Calculated properties

HISS gives a sheet of 4H-silver(I) iodide (2 layers thick) a conduction band minimum below the vacuum level of 3.4 eV.

r2SCAN meta-GGA gives Ag$_5$Sc$_4$Mg (P4/mmm, #123) a density of states within about 0.2 eV of the Fermi energy of 0.703 states/eV per atom.